DFT results

| compound | symmetry | theory | atomic volume [Å³/atom] |
|---|---|---|---|
| Lu3TaO7 (lutetium tantalum oxide) | Cmcm | GGA-PBE | 12.6 |